LiCuAl7O14H5 (#160) was studied in DFT (r2SCAN), where its minimum principal piezoelectric strain coefficient for a field along the polar axis equals 3.6 pC/N, its largest shear piezoelectric strain constant equals 19.3 pC/N and its max. thickness-shear k² equals 14.1 %.
Within DFT (r2SCAN), Rb7BaHfNb7O24 (#160) is found to have a minimum principal piezoelectric strain coefficient for a field along the polar axis of 4.6 pC/N, a max. thickness-shear k² of 60.0 %, a maximum effective transverse piezoelectric coefficient e31,f of 5.47 C m⁻² and a maximum piezoelectric energy-harvesting FOM (e31,f)²/(ε_0ε_r) of 50.4 GPa.
Ba3BiFeTi3O12 (#160) was studied in PBEsol+U, where its minimum principal piezoelectric strain coefficient for a field along the polar axis equals 4.3 pC/N, its max. thickness-shear k² equals 32.7 %, its maximum effective transverse piezoelectric coefficient e31,f equals 3.31 C m⁻² and its maximum piezoelectric energy-harvesting FOM (e31,f)²/(ε_0ε_r) equals 21.9 GPa.
Within DFT (r2SCAN), Rb6BaSnNb6O21 (#146) is found to have a minimum principal piezoelectric strain coefficient for a field along the polar axis of 7.1 pC/N, a max. thickness-shear k² of 84.6 %, a maximum effective transverse piezoelectric coefficient e31,f of 12.17 C m⁻² and a maximum piezoelectric energy-harvesting FOM (e31,f)²/(ε_0ε_r) of 119.2 GPa.
Within DFT (r2SCAN), NaBa4Be2Zr2B6O18Cl3 (#102) is found to have a minimum principal piezoelectric strain coefficient for a field along the polar axis of -8.0 pC/N, a max. thickness-shear k² of 15.8 %, a maximum effective transverse piezoelectric coefficient e31,f of 0.79 C m⁻² and a maximum piezoelectric energy-harvesting FOM (e31,f)²/(ε_0ε_r) of 6.2 GPa.